Q: What does HSE06 give for Ga2AlBSb4 (P3m1, trigonal)?
A: The elastic constant C33 is 149.8 GPa, the elastic constant C44 is 32.06 GPa, the Poisson's ratio (Hill average) is 0.238, the Vickers hardness (empirical estimate) is 5.838 GPa, the longitudinal speed of sound in a polycrystal is 4.621 km/s and the transverse speed of sound in a polycrystal is 2.709 km/s.

Q: What does r2SCAN give for HfZrGe2As2 (P4mm)?
A: The elastic constant C33 is 234.6 GPa, the elastic constant C44 is 48.47 GPa, the Poisson's ratio (Hill average) is 0.245, the longitudinal speed of sound in a polycrystal is 5.087 km/s, the transverse speed of sound in a polycrystal is 2.958 km/s and the elastic Debye temperature is 368.1 K.

Task: estimate the PBEsol result for CoPdZn2N (P4/mmm, tetragonal).
Answer: elastic constant C33 434.2 GPa, elastic constant C44 48.48 GPa, Poisson's ratio (Hill average) 0.380, longitudinal speed of sound in a polycrystal 5.057 km/s, transverse speed of sound in a polycrystal 2.223 km/s and elastic Debye temperature 326.9 K

Task: estimate the PBEsol result for Ca2OTe (P4/nmm, tetragonal).
Answer: elastic constant C33 105.4 GPa, elastic constant C44 20.03 GPa and Poisson's ratio (Hill average) 0.339